amorphous indium gallium zinc oxide with an atomic ratio of In:Ga:Zn = 1:3:6, O atom (neighbours Ga at 1.78 Å (which has 4 O), Ga at 1.80 Å (4 O), Zn at 2.16 Å (5 O)), defect-free, melt-quenched sample 2, broadened by 1 eV, energy scale aligned to the experimental peak of ZnO
functional: r2SCAN with a full core hole
remark: such values missed their lab check; a learned potential made the glass
leading-edge position of the O K-edge XAS at σ_abs = 0.25 Mb: 532.51 eV
centre of gravity of the oxygen K-edge X-ray absorption spectrum over 528–548 eV: 539.16 eV
O K-edge XAS peak position (1st of 4 peaks): 534.3 eV
O K-edge absorption peak energy (2nd of 4 peaks): 537.0 eV
oxygen K-edge NEXAFS peak position (3rd peak out of 4): 539.7 eV
oxygen K-edge absorption peak energy (4th of 4 peaks): 546.3 eV

CuCl + N2O → CuOCl + N2 (O transfer, gas phase)
functional: ωB97M-V//ωB97X-D3(BJ)
remark: spin-contaminated
quantum tunnelling correction factor at 100 °C from the Eckart model for the singlet pathway's highest transition state: 1.4
quantum tunnelling correction factor at 200 °C from the Eckart model for the singlet pathway's highest transition state: 1.2
quantum tunnelling correction factor at 300 °C from the Eckart model for the singlet pathway's highest transition state: 1.1
quantum tunnelling correction factor at 400 °C from the Eckart model for the singlet pathway's highest transition state: 1.1

amorphous InGaZnO4 (a-InGaZnO4), O atom (bonded to 2 In and 1 Ga; 3.65 Å from the defect) at interstitial H (charge +1; as a hydroxyl; nearest metals Zn at 2.2 Å, Ga at 2.3 Å, In at 2.4 Å, In at 2.6 Å and Zn at 2.7 Å)
functional: HSE06 on r2SCAN geometries
remark: such values missed their lab check; a learned potential made the glass; the sign means little, as η is near 1
C_Q(¹⁷O): 4.77 MHz

Ru(cyclo-C(CH2CH2)CHCHCHCHCH)* → Ru* + cyclo-C(CH2CH2)CHCHCHCHCH* on Ru(10-15)
functional: rev-vdW-DF2
remark: this method missed its lab check; the barrier may be too low, as DFT didn't follow the whole path
ETS − EIS, with the adsorbed reactant as initial state: 0.99 eV

Ni2Si (Pnma), 0.2 atomic percent excess silicon
functional: RPBE + transition-state theory with r2SCAN vibrations
remark: the same calculation in r2SCAN missed its lab check on diffusion in compounds; a lower path may exist
Ea(Df.u., ∥ b, 300 °C) for net transport of whole formula units, non-tracer: 0.83 eV
base-10 logarithm of the formula-unit diffusion coefficient for net, non-tracer transport along [010], in cm²/s, at 100 °C: -19.3
base-10 logarithm of the formula-unit diffusion coefficient for net, non-tracer transport along [010], in cm²/s, at 300 °C: -14.8
base-10 logarithm of the formula-unit diffusion coefficient for net, non-tracer transport along [010], in cm²/s, at 400 °C: -13.7

a-SiO2 (4.1 OH/nm²), reaction [C2H3O2]* + Ru(acac)2(CO)2 → [C2H3O2]Ru(acac)2(CO)* + CO (Ru(acac)2(CO)2 = bis(acetylacetonato)dicarbonylruthenium) at a full inhibitor layer of acetic acid (bound by AcOH + OH* → C2H3O2* + H2O; 3.4 per nm²), lateral cell area: 1.45 nm²
functional: r2SCAN+rVV10
remark: not checked against measurements; an unconfirmed saddle; one patch of a glass that a learned potential made; the slab has a lower form
TS energy relative to separated reactants: 1.35 eV

reaction Cu(cod)* → Cu(cyclo[CCH2CH2CHCHCH2CH2CH])* + H* on Al-terminated θ-CuAl2(001), cod: 1,5-cyclooctadiene
functional: rev-vdW-DF2
remark: this method puts whole depositions too far uphill; the surface itself rearranges
reaction energy relative to isolated adsorbed species, without coadsorbate interactions: 0.32 eV

gas-phase reaction ZrBr4 → ZrBr3 + Br
functional: PBE0-D3(BJ)
remark: not checked against measurements
ΔH_298K of reaction: 405.1 kJ mol⁻¹
reaction entropy at 298 K and 1 bar: 148 J/(mol K)

gas-phase reaction Al(OMe)3 + H2O → Al(OH)(OMe)2 + MeOH
functional: PBE0-D3(BJ)
remark: not checked against measurements; the saddle lies below the separated products; the reactants first form a complex; the barrier from the reactants' complex may be much higher
enthalpy of activation at 298 K (one step, relative to separated reactants): -65.6 kJ mol⁻¹
ΔS_act at 298 K, 1 bar (one step, reactants at infinite separation): -143 J/(mol K)

loss of O⁻ from WO2(OH)2 on gas-phase electron attachment to leave neutral WO(OH)2
functional: CCSD(T)//ωB97X-D3(BJ)
remark: not checked against measurements
Eth (thermochemical, 0 K): 5.59 eV

C (Fd-3m), In on C's site, in its lowest form at each charge
functional: DD-r2SCAN
lowest principal value of the elastic dipole tensor for q = +1, EF = E_VBM (positive = expansive): 42.7 eV
second-largest principal value of the elastic dipole tensor Pij at q = +1 with the Fermi level at the valence band edge (positive sign for expansion): 42.7 eV
most positive principal value of the elastic dipole tensor for charge state +1, Fermi level pinned at the VBM (positive for an expansive defect): 54.7 eV

CH2CH(CH2)O* dissociation to CH2CHCH2* + O* at the (211) surface of rhodium
functional: r2SCAN+rVV10//rev-vdW-DF2
remark: not checked against measurements; the slab's lower magnetic state isn't used
reaction energy relative to isolated adsorbed species, without coadsorbate interactions: -1.42 eV

reaction [Ga(H2O)6]³⁺ + C4H4NO2⁻ ⇌ [Ga(C4H5NO2)(OH)(H2O)4]²⁺ + H2O in aqueous solution, ligand, in any protonation state: succinimidate
functional: DLPNO-CCSD(T)/CBS//B3LYP-D4 plus ωB97M-V/SMD solvation with no outer waters
remark: the same calculation in ωB97M-V/SMD missed its lab check; the method's mean absolute error on like measurements is 9.5 log units
binding constant expressed as log10 K at 25 °C: 16.2

Os (P63/mmc), suspended (10-10)-oriented film, 0.71 nm in thickness,, 6 atomic layers, both surfaces Os-terminated and cleaved 0.79 Å above the next layer, T = 300 K, transport along [1-210]
functional: DFT-r2SCAN
remark: not checked against measurements; magnetic here, unlike the bulk, perhaps spuriously; functionals differ widely on its moments
ballistic-limit G/W (chemical potential shift Δμ = -0.2 eV): 14.8 G₀/nm
ballistic-limit G/W (chemical potential shift Δμ = -0.1 eV): 15.0 G₀/nm
ballistic-limit G/W (chemical potential shift Δμ = +0.1 eV): 14.8 G₀/nm
ballistic-limit G/W (chemical potential shift Δμ = +0.2 eV): 14.4 G₀/nm

loss of one I atom from adsorbed TiNI2 to the N/Ti-terminated TiN(100) surface, leaving TiNI* and I*
functional: harmonic transition-state theory on r2SCAN+rVV10//rev-vdW-DF2
remark: the same calculation in rev-vdW-DF2 missed its lab check on barriers; the saddle has no imaginary mode on a rigid slab
log10 of the forward rate constant in s⁻¹ at 200 °C: -1.2
log10 of the forward rate constant in s⁻¹ at 300 °C: 1.2
log10 of the forward rate constant in s⁻¹ at 400 °C: 2.9
log10 of the site-normalized backward rate constant in s⁻¹ at unit coverages, 300 °C: 8.1

an isolated pair of neutral Ni and Rb atoms, lowest electronic state found, the interaction energy over the bare nuclei's repulsion
functional: scalar-relativistic r2SCAN
remark: not checked against measurements
screening function at an interatomic distance of 0.25 Å: 0.177
screening function at an interatomic distance of 0.3 Å: 0.139
screening function at an interatomic distance of 0.35 Å: 0.108
screening function at an interatomic distance of 0.4 Å: 0.0851
screening function at an interatomic distance of 0.45 Å: 0.0688
screening function at an interatomic distance of 0.5 Å: 0.0558